Simulation summary

crystal & system & functional & remark & result \\
\hline
the reaction CCHCCH(O)CH2CH2CC* → CCCH2CH2CH(C)O* + CHC* on Ir(100) & - & harmonic transition-state theory on RPBE//rev-vdW-DF2 & - & 200 °C forward rate constant, log10(k/s⁻¹) -1.2; 300 °C forward rate constant, log10(k/s⁻¹) 1.3; 400 °C forward rate constant, log10(k/s⁻¹) 3.2; log10 of the reverse rate constant in s⁻¹ at 300 °C, per site at unit coverages -1.9 \\
Al(C2H5)F(ads) → AlF(ads) + C2H5(ads) on NiAl(100) with Al termination & - & harmonic transition-state theory on r2SCAN+rVV10//rev-vdW-DF2 & the same calculation in rev-vdW-DF2 missed its lab check on barriers & 200 °C forward rate constant, log10(k/s⁻¹) 6.5; 300 °C forward rate constant, log10(k/s⁻¹) 7.5; 400 °C forward rate constant, log10(k/s⁻¹) 8.3; log10 of the reverse rate constant in s⁻¹ at 300 °C, per site at unit coverages 4.5 \\
reaction Mo(CH2CHCH2)Cp(CO)2* → Mo(CH2CHCH)Cp(CO)2* + H* on Mo(110) precovered with 4.6 O per nm² & in-plane cell area 1.75 nm² & harmonic transition-state theory on optB88-vdW//rev-vdW-DF2 & the same calculation in rev-vdW-DF2 missed its lab check on clean surfaces' barriers; may be too fast, as any rise to the separated fragments isn't counted & 200 °C forward rate constant, log10(k/s⁻¹) 8.8; 300 °C forward rate constant, log10(k/s⁻¹) 9.6; 400 °C forward rate constant, log10(k/s⁻¹) 10.2 \\
reaction Mo(CH3NCH2)(N(CH3)2)3* → Mo(N(CH3)2)3* + CH3NCH2* on Mo/Si-terminated tetragonal MoSi2(110) & - & harmonic transition-state theory on RPBE//rev-vdW-DF2 & - & 200 °C forward rate constant, log10(k/s⁻¹) 6.1; 300 °C forward rate constant, log10(k/s⁻¹) 7.4; 400 °C forward rate constant, log10(k/s⁻¹) 8.4; log10 of the reverse rate constant in s⁻¹ at 300 °C, per site at unit coverages -5.2 \\
SiH4* → SiH3* + H* on CoSi(100) (Co/Si-terminated) with 0.6 nm⁻² of preadsorbed 1,4-diisopropyl-1,4-diazabutadiene & 1.56 nm² cell, iPr-dad: 1,4-diisopropyl-1,4-diazabutadiene & harmonic transition-state theory on r2SCAN+rVV10//rev-vdW-DF2 & the same calculation in rev-vdW-DF2 missed its lab check on clean surfaces' barriers; the energy of spin polarization is rev-vdW-DF2's; an adsorbed state may be short-lived; the saddle has no imaginary mode on a rigid slab; the saddle is mainly another motion than the bond's breaking; the slab's lower magnetic state isn't used & 200 °C forward rate constant, log10(k/s⁻¹) 11.1; 300 °C forward rate constant, log10(k/s⁻¹) 11.3; 400 °C forward rate constant, log10(k/s⁻¹) 11.4 \\
surface reaction RhCl(PF3)2(ads) + Al(ads) → Rh(PF3)2(ads) + AlCl(ads) on Rh(111) bearing 11.4 preadsorbed Al per nm² & in-plane cell area 1.57 nm² & harmonic transition-state theory on r2SCAN+rVV10//rev-vdW-DF2 & the same calculation in rev-vdW-DF2 missed its lab check on clean surfaces' barriers; the surface itself rearranges; the layer rearranges into a lower form than its reference; an adsorbed state may be short-lived; it may split as it lands; the layer has a lower arrangement that the search missed; the layer rearranges into a higher form than its reference, and a lower one may exist; the search may have missed a lower arrangement of the layer; no saddle, as the path falls straight to the products; the slab's lower magnetic state isn't used; may be too fast, as any rise to the separated fragments isn't counted & log10 k_fwd (s⁻¹ per site, unit coverages) at 200 °C 10.4; log10 k_fwd (s⁻¹ per site, unit coverages) at 300 °C 10.7; log10 k_fwd (s⁻¹ per site, unit coverages) at 400 °C 11.0 \\
the reaction SiF2N(CH3)2* → SiFN(CH3)2* + F* on Si-terminated HfSi(210) (axes b < c < a) & - & harmonic transition-state theory on optB88-vdW//rev-vdW-DF2 & the same calculation in rev-vdW-DF2 missed its lab check on barriers & 200 °C forward rate constant, log10(k/s⁻¹) 10.4; 300 °C forward rate constant, log10(k/s⁻¹) 10.9; 400 °C forward rate constant, log10(k/s⁻¹) 11.2; log10 of the reverse rate constant in s⁻¹ at 300 °C, per site at unit coverages 8.5 \\
reaction Al(acac)(CH3)* → Al(acac)* + CH3* on Ru(10-11) & acac: acetylacetonate & harmonic transition-state theory on RPBE//rev-vdW-DF2 & - & 200 °C forward rate constant, log10(k/s⁻¹) 3.8; 300 °C forward rate constant, log10(k/s⁻¹) 5.4; 400 °C forward rate constant, log10(k/s⁻¹) 6.5; log10 of the reverse rate constant in s⁻¹ at 300 °C, per site at unit coverages 9.0 \\
reaction Ti(CH3CH(CH3)O)3(CH3C(CH3)O)* → Ti(CH3CH(CH3)O)3* + CH3C(CH3)O* on Si/Ti-terminated Ti5Si3(0001) & - & harmonic transition-state theory on rev-vdW-DF2 & this method missed its lab check on barriers; the program warned about an electronic state & 200 °C forward rate constant, log10(k/s⁻¹) 11.4; 300 °C forward rate constant, log10(k/s⁻¹) 11.8; 400 °C forward rate constant, log10(k/s⁻¹) 12.1; log10 of the reverse rate constant in s⁻¹ at 300 °C, per site at unit coverages -4.7 \\
the reaction CH3C(CH3)OH* → CH3C(CH3)O* + H* on Pt(111) & - & harmonic transition-state theory on r2SCAN+rVV10//rev-vdW-DF2 & the same calculation in rev-vdW-DF2 missed its lab check on barriers & 200 °C forward rate constant, log10(k/s⁻¹) 6.0; 300 °C forward rate constant, log10(k/s⁻¹) 7.1; 400 °C forward rate constant, log10(k/s⁻¹) 7.9; log10 of the reverse rate constant in s⁻¹ at 300 °C, per site at unit coverages 5.5 \\
reaction H2* + Cl* → HCl* + H* on Si-terminated IrSi(011) (axes b < a < c) precovered with 8.9 Cl per nm² & in-plane cell area 1.57 nm² & harmonic transition-state theory on RPBE//rev-vdW-DF2 & - & log10 k_fwd (s⁻¹ per site, unit coverages) at 200 °C 5.7; log10 k_fwd (s⁻¹ per site, unit coverages) at 300 °C 7.0; log10 k_fwd (s⁻¹ per site, unit coverages) at 400 °C 7.8; log10 of the reverse rate constant in s⁻¹ at 300 °C, per site at unit coverages -3.3 \\
Cl abstraction from adsorbed SiCl3N(C(CH3)(NCH3))(CH3), giving SiCl2N(C(CH3)(NCH3))(CH3)* and Cl*, on Ni/Si-terminated NiSi(010) (axes b < a < c) & - & harmonic transition-state theory on RPBE//rev-vdW-DF2 & a lower, chelated state may have been missed; may include a sideways shift of the top layer, which this method favours; the saddle is mainly another motion than the bond's breaking & 200 °C forward rate constant, log10(k/s⁻¹) 2.5; 300 °C forward rate constant, log10(k/s⁻¹) 4.3; 400 °C forward rate constant, log10(k/s⁻¹) 5.5 \\
reaction Ru(chd)(CO)* → Ru(chd)* + CO* on Al/Ru-terminated RuAl(110) & chd: 1,3-cyclohexadiene & harmonic transition-state theory on r2SCAN+rVV10//rev-vdW-DF2 & the same calculation in rev-vdW-DF2 missed its lab check on barriers; the slab's lower magnetic state isn't used & 200 °C forward rate constant, log10(k/s⁻¹) 8.7; 300 °C forward rate constant, log10(k/s⁻¹) 9.6; 400 °C forward rate constant, log10(k/s⁻¹) 10.2; log10 of the reverse rate constant in s⁻¹ at 300 °C, per site at unit coverages 8.5 \\
MoOBr4* → MoBr4* + O* on the Si-terminated Mo5Si3(110) surface & - & harmonic transition-state theory on optB88-vdW//rev-vdW-DF2 & the same calculation in rev-vdW-DF2 missed its lab check on barriers; the barrier may be far too high, as the path may not begin at the reactant's lowest pose & 200 °C forward rate constant, log10(k/s⁻¹) 5.2; 300 °C forward rate constant, log10(k/s⁻¹) 6.5; 400 °C forward rate constant, log10(k/s⁻¹) 7.5; log10 of the reverse rate constant in s⁻¹ at 300 °C, per site at unit coverages 2.2; common logarithm of the reaction probability per molecule striking the surface from the gas at 300 °C 0.0 \\
elementary step MoO2Cl2* → MoOCl2* + O* on the Si termination of Mo3Si(110) at 7.4 nm⁻² Cl precoverage & in-plane cell area 1.35 nm² & harmonic transition-state theory on r2SCAN+rVV10//rev-vdW-DF2 & the same calculation in rev-vdW-DF2 missed its lab check on clean surfaces' barriers; the layer rearranges into a higher form than its reference, and a lower one may exist; may be too fast, as any rise to the separated fragments isn't counted & 200 °C forward rate constant, log10(k/s⁻¹) 9.2; 300 °C forward rate constant, log10(k/s⁻¹) 9.9; 400 °C forward rate constant, log10(k/s⁻¹) 10.4 \\
reaction HfHCp(NH)Cl* → HfCp(NH)Cl* + H* on Hf/N-terminated HfN(100) & - & harmonic transition-state theory on optB88-vdW//rev-vdW-DF2 & the same calculation in rev-vdW-DF2 missed its lab check on barriers & 200 °C forward rate constant, log10(k/s⁻¹) 5.9; 300 °C forward rate constant, log10(k/s⁻¹) 7.2; 400 °C forward rate constant, log10(k/s⁻¹) 8.0; log10 of the reverse rate constant in s⁻¹ at 300 °C, per site at unit coverages 10.4 \\
Al(CH3)2Cl* → Al(CH3)Cl* + CH3* on the (110) face of RhAl, Al/Rh-terminated, with 5.9 Cl nm⁻² preadsorbed & in-plane cell area 1.01 nm² & harmonic transition-state theory on r2SCAN+rVV10//rev-vdW-DF2 & the same calculation in rev-vdW-DF2 missed its lab check on clean surfaces' barriers; the layer rearranges into a higher form than its reference, and a lower one may exist; an adsorbed state may be short-lived; the barrier may be too high, as the path starts above the reactants' lowest state; may be too fast, as any rise to the separated fragments isn't counted & 200 °C forward rate constant, log10(k/s⁻¹) 7.5; 300 °C forward rate constant, log10(k/s⁻¹) 8.6; 400 °C forward rate constant, log10(k/s⁻¹) 9.3 \\
NiI2* → NiI* + I* on the Al-terminated Ni2Al3(10-11) surface & - & harmonic transition-state theory on r2SCAN+rVV10//rev-vdW-DF2 & the same calculation in rev-vdW-DF2 missed its lab check on barriers & 200 °C forward rate constant, log10(k/s⁻¹) 10.4; 300 °C forward rate constant, log10(k/s⁻¹) 10.8; 400 °C forward rate constant, log10(k/s⁻¹) 11.0; log10 of the reverse rate constant in s⁻¹ at 300 °C, per site at unit coverages 10.8 \\
reaction Ti(CH3)2Cp2* → Ti(CH3)Cp2* + CH3* on Si-terminated C54-TiSi2(111) precovered with 13.2 H per nm² & in-plane cell area 1.82 nm² & harmonic transition-state theory on r2SCAN+rVV10//rev-vdW-DF2 & the same calculation in rev-vdW-DF2 missed its lab check on clean surfaces' barriers; the surface itself rearranges; the layer rearranges into a lower form than its reference; the layer has a lower arrangement that the search missed; counts from the reactant's rearranged layer; the top may be too high, as its layer is in a higher form than the reactant's; the search may have missed a lower arrangement of the layer; may include a further rebuilding of the surface; only an estimate, as no saddle converged; may be too fast, as any rise to the separated fragments isn't counted & 200 °C forward rate constant, log10(k/s⁻¹) 1.6; 300 °C forward rate constant, log10(k/s⁻¹) 3.4; 400 °C forward rate constant, log10(k/s⁻¹) 4.6 \\
the reaction C2H2* → CHC* + H* on Ru/Si-terminated CsCl-type RuSi(110) precovered with 14.4 Si per nm² & 0.97 nm² cell & harmonic transition-state theory on r2SCAN+rVV10//rev-vdW-DF2 & the same calculation in rev-vdW-DF2 missed its lab check on clean surfaces' barriers; the surface itself rearranges; an adsorbed state may be short-lived; the barrier may be too high, as the path starts above the reactants' lowest state; the barrier may be too low, as DFT didn't follow the whole path & 200 °C forward rate constant, log10(k/s⁻¹) -6.1; 300 °C forward rate constant, log10(k/s⁻¹) -2.7; 400 °C forward rate constant, log10(k/s⁻¹) -0.3 \\
reaction Si2H6* + Cl* → SiH3SiH2* + HCl* on Si-terminated PtSi(011) (axes b < a < c) precovered with 6.3 Cl per nm² & in-plane cell area 1.58 nm² & harmonic transition-state theory on optB88-vdW//rev-vdW-DF2 & the same calculation in rev-vdW-DF2 missed its lab check on clean surfaces' barriers; the layer rearranges into a higher form than its reference, and a lower one may exist; the barrier may be too high, as the path starts above the reactants' lowest state; the surface itself rearranges & log10 k_fwd (s⁻¹ per site, unit coverages) at 200 °C -4.9; log10 k_fwd (s⁻¹ per site, unit coverages) at 300 °C -2.0; log10 k_fwd (s⁻¹ per site, unit coverages) at 400 °C 0.0 \\
the reaction H2O* + O* → 2 OH* on Al/Cu-terminated θ-CuAl2(101) & - & harmonic transition-state theory on optB88-vdW//rev-vdW-DF2 & the same calculation in rev-vdW-DF2 missed its lab check on barriers & log10 k_fwd (s⁻¹ per site, unit coverages) at 200 °C 11.4; log10 k_fwd (s⁻¹ per site, unit coverages) at 300 °C 11.5; log10 k_fwd (s⁻¹ per site, unit coverages) at 400 °C 11.5; log10 of the reverse rate constant in s⁻¹ at 300 °C, per site at unit coverages 10.2 \\